{"formula": "LaGeSe (110) surface", "sg": "P4/nmm", "xc": "r²SCAN", "electron work function [eV]": 3.23}
{"formula": "thallium(I) orthovanadate", "sg": "Imm2", "xc": "r²SCAN", "ρ_calc [g/cc]": 7.68, "formation energy with respect to competing phases [meV per atom]": 7, "cohesive energy of the solid [eV atom⁻¹]": 4.46}
{"formula": "Mg5Mn2O8", "sg": "Immm", "case": "(110) surface", "xc": "r2SCAN+U", "specific surface energy [J/m2]": 1.00}
{"formula": "Ba2OsO6", "sg": "I4/m", "case": "no spin", "xc": "r²SCAN", "ρ_calc [g/cc]": 6.63, "cohesive energy of the solid [eV atom⁻¹]": 5.33}